Computed values

We ran r²SCAN on K replacing Ni (K_{Ni}) in NiAl (nickel monoaluminide) (space group Pm-3m, No. 221) and found that its partial charge on potassium from Bader analysis is 0.36 e, its local magnetic moment on K is 0 Bohr magnetons, its relaxation volume ΔV_rel is 19.2 Å^3, its closest K-Al contact is 2.69 Å and its closest K-Ni contact is 2.92 Å. When an extra K atom in amorphous TeO2 (charge 0, mean over cells) is calculated with r²SCAN (remark: a learned potential made the glass; charge or spin leaves the guest in some cells), the Bader charge of K at the start of migration is 0.85 e, the total magnetic moment in the initial state of migration is 1 Bohr magnetons, the distance between K and the closest neighboring atom in the initial configuration for migration is 2.51 Å and the E_strain of the glass (initial state of migration) is 2.10 eV. When K diffusion by exchange with a vacancy in Re (rhenium) (space group P63/mmc, No. 194) (substituting for Re, as a complex with a vacant Re site) is calculated with r²SCAN, the Bader charge on K in the most stable configuration is 0.53 e, the K magnetic moment in the lowest-energy configuration is 0 Bohr magnetons, the defect relaxation volume in the ground state is 4.7 Å^3 and the d_min(K-Re) in the lowest-energy configuration is 2.62 Å.